Formula; Symmetry; System; Functional; Remark; Work function [eV]
Co4Sn6Y (001) surface; I-42m, #121; 4.6-Å-thick slab; DFT (PBEsol); -; 4.58
eta-AuSn4 (001) surface; Ccce, #68; 6.5-Å-thick slab; r2SCAN meta-GGA; -; 4.15
CGaV2 (11-20) surface; R-3m, #166; 4.4-Å-thick slab; DFT (PBEsol); -; 4.16
Ti4GaGeN2; P-6m2; (11-20) surface, 7.5 Å film; DFT-LDA; -; 3.51
IrSi3Th (100) surface; I4mm, #107; 4.2-Å-thick slab; DFT (PBEsol); -; 4.46
Ga4Ni3Sr3 (11-20) surface; R3m, #160; 10.3-Å-thick slab; r2SCAN+rVV10; -; 3.06
ZrIr4Sn6; -; (001) film, about 10 Å thick (on the ordered crystal's own axes), with Pb for the outermost Sn; r2SCAN meta-GGA; -; 4.21
CaNi4Sn2 (101) surface; I4/mcm, #140; 5.4-Å-thick slab; r2SCAN+rVV10+SOC; -; 3.85
Ba6N2P (010) surface; C2/m, #12; 8.2-Å-thick slab; r2SCAN meta-GGA; -; 2.10
Al7Co2Fe2 (100) surface; C2/m, #12; 8.9-Å-thick slab; MVS; -; 4.06
Nb2S (100) surface; C2/m, #12; 6.8-Å-thick slab; r2SCAN meta-GGA; -; 3.88
Nb2ScSi2 (100) surface; P4/mbm, #127; 10.3-Å-thick slab; HISS; -; 3.83
Pt5Ta (010) surface; Cmmm, #65; 11.8-Å-thick slab; EV93; -; 4.24
AgAu3Pd3 (10-10) surface; P63/m, #176; 12.9-Å-thick slab; r2SCAN+SOC; -; 5.02
Co9Ta2W (0001) surface; P-3m1, #164; 12.4-Å-thick slab; DFT (PBEsol); -; 5.08
Ge2Mn2Zr (100) surface; I4/mmm, #139; 3.8-Å-thick slab; DFT (PBEsol); doubtful: this method may have relaxed the cell to another structure than the given one; 4.43